At the RPBE//rev-vdW-DF2 level, CH₃OH* → CH₃* + OH* on rhodium(211) with a preadsorbed acac layer of 1.7 acac per nm² (1.78 nm² cell, acac: acetylacetonate) (remark: not checked against measurements) shows a ΔE_rxn (species adsorbed separately) of -0.50 eV.
At the LAK on r2SCAN geometries level, a Zn atom (neighbours O at 1.89, 1.94 and 1.98 Å; nearest metal Zn at 2.65 Å; 1.91 Å from the defect) at an O vacancy holding one H (charge 0; as H on metal; the missing O was bonded to 4 Zn; nearest metals Zn at 1.9 Å, Zn at 2.0 Å, Zn at 2.1 Å, Zn at 2.4 Å and Zn at 3.6 Å) in amorphous Ga-Zn oxide (Ga:Zn = 1:5) (remark: not checked against measurements; a learned potential made the glass; the isotropic part lacks core polarization; this form is never the stable one in HSE06) shows a ⁶⁷Zn Fermi contact coupling constant of 163 MHz, a ⁶⁷Zn hyperfine principal value (smallest in magnitude) of 150 MHz, a ⁶⁷Zn hyperfine principal value (intermediate in magnitude) of 153 MHz and a principal value of A(⁶⁷Zn) with the largest magnitude of 184 MHz.
At the r2SCAN on HSE06 geometries level, the (Fᵢ–Sn_Ga) defect complex in wurtzite gallium nitride in P6₃mc (charge +1, spin 1/2, about C1 symmetry, nucleus: F with 1 Ga at 1.90 Å, 1 N at 2.16 Å and 1 Sn at 2.23 Å, part of the defect, 2.16 Å from the atom with the most spin) shows a Voronoi spin population of the atom of 0.063 electrons.
According to DFT-PBEsol, the band of the C-H stretch of CH3 bonded to Al and Mo (the higher in wavenumber of 2 such; one mode per cell) at the reacting site after the step AlMe3 → AlMe2* + Me* on adsorbate-free Mo(110) (1.1 nm² cell) (remark: such values missed their lab check in r2SCAN+rVV10; the product may have lower forms) has a harm. freq. of 2949 1/cm.